DFT results

rutile SnO2 (P42/mnm), Ca on Sn's site, charge -2; DFT-PBEsol; on-site IFC of Ca (softest axis): 8.5 eV/Å²; middle eigenvalue of the on-site force-constant matrix of Ca: 14.1 eV/Å²; on-site spring constant k_max of calcium in the direction of greatest stiffness: 16.8 eV/Å²
ZnInGaO4 (No. 160), calcium replacing indium, ordered model, charge -1; DFT-PBEsol; on-site IFC of Ca (softest axis): 5.6 eV/Å²; middle eigenvalue of the on-site force-constant matrix of Ca: 12.0 eV/Å²; on-site spring constant k_max of calcium in the direction of greatest stiffness: 12.2 eV/Å²
MgO (No. 225), calcium replacing magnesium, neutral; DFT-r2SCAN; diagonal element of the isotropic on-site force-constant matrix of Ca: 18.3 eV/Å²
zinc-blende GaAs (No. 216), calcium replacing gallium, charge -1; DFT-HSE06 (remark: from a small supercell, whose images affect the defect strongly); diagonal element of the isotropic on-site force-constant matrix of Ca: 8.0 eV/Å²